Calculations on diffusion of the interstitial H along the (114)[1-10] symmetric tilt grain boundary in C11b MoSi2 with PBEsol (remark: not checked against measurements) yield an energy change on moving the defect from bulk MoSi2 to the boundary (negative if energetically favourable) of -0.85 eV.